DFT results

We ran rev-vdW-DF2 on the band of the antisymmetric C-H stretch of CH3 bonded to Ga (2 modes per cell) at the reacting site after the step AlMe2* → AlMe* + Me* (earlier: AlMe3 monomer dissociates at its bond to Me) on clean a-InGaZnO4 (in-plane cell area of 1.2 nm²) (remark: not checked against measurements; one small patch, and a learned potential made the glass; the product may have lower forms) and found that its infrared intensity (per cell, field normal to the surface) is 1.0 km/mol.
When the reaction O-H* + Zr(OMe)4 → O-Zr(OMe)3* + MeOH (first ligand exchange) on hydroxylated α-Al2O3(0001), with 15.3 bridging OH per nm² (1.37 nm² cell) is calculated with transition-state theory on r²SCAN+rVV10 (remark: this method missed its lab check on barriers; the products lie above the transition state), the log10 of the rate constant of crossing the barrier in s⁻¹ (from the adsorbed state, 100 °C) is 9.1, the log10 of the rate constant of crossing the barrier in s⁻¹ (from the adsorbed state, 200 °C) is 10.0, the log10 of the rate constant of crossing the barrier in s⁻¹ (from the adsorbed state, 300 °C) is 10.5 and the log10 of the rate constant of crossing the barrier in s⁻¹ (from the adsorbed state, 400 °C) is 10.9.